compound  symmetry  functional  result
tetragonal V₁₄MoRu  P4/mmm, no. 123  r2SCAN  ⟨q_Bader⟩(V) 0.21 e; ⟨q_Bader⟩(Mo) -1.13 e; ⟨q_Bader⟩(Ru) -1.81 e
orthorhombic Mg₆Zn₆In  Immm, no. 71  r2SCAN  ⟨q_Bader⟩(Mg) 1.38 e; ⟨q_Bader⟩(Zn) -1.20 e; ⟨q_Bader⟩(In) -0.95 e